## Sr3LaMn2O8 (space group Amm2)
a learned potential, on slabs that it relaxed and DFT didn't results
⟨γ⟩_Wulff (MLIP-relaxed slabs, not DFT-relaxed): 1.104 J/m2
area fraction of the dominant facet family in the Wulff shape (MLIP-relaxed slabs, no DFT relaxation): 38 %
flatness of the equilibrium crystal shape from slabs relaxed with a machine-learning potential rather than DFT: 1.14
Wulff shape elongation (MLIP-relaxed slabs, no DFT relaxation): 1.03
sphericity Ψ of the Wulff construction from slabs optimized with a machine-learned interatomic potential and not with DFT: 0.87

## rhombohedral Sb2Te3 (space group R-3m)
r2SCAN+rVV10 results
density ρ: 6.30 g/cm^3
energy above the lowest-energy combination of other phases: -36 meV/atom
crystal binding energy relative to isolated atoms: 2.73 eV atom⁻¹
expt.: density = 6.5 g/cm³ (rhombohedral), cohesive energy = 2.53 eV per atom (heats of formation)

## ScNi2 (space group Fd-3m)
r²SCAN results
shear elastic modulus: 68 GPa
elastic modulus: 178 GPa

## Ge4TeSe3 (space group Pmn21), Sn on Te's site
the study of a defect (r2SCAN+rVV10, against HSE06's band edges) results
defect formation energy at mid-gap under the most favorable growth conditions: 1.47 eV
defect formation energy E_f (most stable site, EF at mid-gap, growth conditions favoring the defect): 1.47 eV

## AgGaTe2 (silver gallium telluride) (space group P-4m2), (113) facet
r2SCAN+rVV10 results
remark: perhaps lowered by a distortion
surface energy per unit area: 0.42 J/m2

## YGaTe3 (space group Cmc21)
rev-vdW-DF2 results
total magnetic moment per atom: 0.00 μ_B/atom

## HgCdSe2 (space group P-4m2)
r2SCAN+rVV10 results
incompressibility: 54 GPa

## Pd5InSe (space group P4/mmm)
r²SCAN results
volume: 16.5 Å3/atom